| compound | theory | remark | migration barrier of the Pt_Cu–V_Cu complex in the [001] direction [eV] | migration barrier of the Pt_Cu–V_Cu complex in the [1$\bar{2}$0] direction [eV] | Pt interstitial(cy) migration barrier along [001] [eV] | Pt interstitial(cy) migration barrier along [1$\bar{2}$0] [eV] |
|---|---|---|---|---|---|---|
| Pt diffusion along the Σ5 (210)[001] symmetric tilt grain boundary in fcc Cu | DFT-r2SCAN | this method missed its lab check | 0.79 | 0.84 | 1.23 | 1.59 |